Calculated properties

crystal & symmetry & system & functional & remark & energy relative to the Cm ordering with 67% unlike pairs [meV atom⁻¹] \\
\hline
Cd3AlGa2Bi3Te3 & Cm & Cm order with 56% unlike pairs & LDA & doubtful: it includes the strain energy of another functional's geometry & -0.080 \\
Ag$_{2}$CdSSnTe$_{3}$ & No. 9 & - & HSE06 & - & 1.176 \\
Ag$_{2}$HgSeSiTe$_{3}$ & No. 1 & - & PBEsol & - & 59.93 \\
MgAg2SiTeSe3 & P1 & - & PET-OMAD-S (machine-learned potential) & - & -10.97 \\
Ag2CdSiSTe3 & P1 & P1 order with 67% unlike pairs & HSE06 & - & -8.975 \\
Cu$_{2}$MgSSe$_{3}$Si & No. 8 & Cm ordering, 50% unlike pairs & PBEsol+U & doubtful: it includes the strain energy of another functional's geometry & 21.25 \\
HgLi$_{2}$SSe$_{3}$Si & No. 1 & P1 ordering, 50% unlike pairs & PBE0 & doubtful: it includes the strain energy of another functional's geometry & 4.894 \\
Cu$_{2}$SSe$_{3}$SiZn & No. 8 & Cm ordering, 50% unlike pairs & PBEsol & - & 2.225 \\
Cd2Zn3SeSTe3 & Cm & - & TM & doubtful: it includes the strain energy of another functional's geometry & -9.150 \\
AgGaMg$_{2}$SeTe$_{3}$ & No. 9 & - & HSE06 & - & 20.07 \\
Li2HgSiS3Se & Cm & Cm order with 50% unlike pairs & r2SCAN & - & 12.07 \\
Ag$_{2}$CuNbS$_{3}$Te & No. 8 & Cm ordering, 50% unlike pairs & PBEsol & - & 11.75 \\
CdCu$_{2}$GeS$_{3}$Se & No. 1 & P1 ordering, 67% unlike pairs & HSE06 & - & 13.52 \\
H$_{3}$Nb$_{2}$Se$_{6}$Ta & No. 9 & - & r²SCAN+rVV10 & doubtful: it includes the strain energy of another functional's geometry & -0.057 \\
Ag2ZnSiSSe3 & Cc & - & SCAN+rVV10 & doubtful: it includes the strain energy of another functional's geometry & -8.525 \\
CuGaHg$_{2}$SSe$_{3}$ & No. 8 & Cm ordering, 50% unlike pairs & M06-SX & doubtful: it includes the strain energy of another functional's geometry & -9.175 \\
Co$_{2}$Fe$_{3}$Mn$_{6}$Ni & No. 9 & - & HSEsol & doubtful: it includes the strain energy of another functional's geometry & 0.079 \\
MgHgZn2TeSe3 & Cm & Cm order with 50% unlike pairs & PET-OMAD-S+D3(BJ) (machine-learned potential) & - & -6.480 \\
Cu2CdSnS3Se & P1 & - & r²SCAN-L & doubtful: it includes the strain energy of another functional's geometry & 3.334 \\
MgAl2Nb6C3 & Cm & Cm order with 33% unlike pairs & HSE06 & doubtful: it includes the strain energy of another functional's geometry & 5.935 \\